1. bare W(110) vs. methylated a-SiO2 as a SiOCH model (2.8 nm⁻² Si-CH3, 1.4 nm⁻² OH), initial uptake of tetrakis(dimethylamido)hafnium after the inhibitor aniline (100 Pa; a layer with a one-molecule gap in each cell wherever it stays), precursor pressure of 10 Pa: transition-state theory on rev-vdW-DF2//r2SCAN+rVV10 (no better than guessing on published processes) (remark: this method missed its lab check on sticking probabilities; first steps on ideal surfaces, not a film's selectivity; one patch of a glass that a learned potential made; the slab may have a lower form; this approach missed its lab check on selectivity; uptake on SiOCH is rough; uptake on W(110) may be too high) log10 of the uptake rate ratio of W(110) to SiOCH at 150 °C 0.0, log10 of the uptake rate ratio of W(110) to SiOCH at 250 °C 0.0, log10 of the uptake rate ratio of W(110) to SiOCH at 350 °C 0.0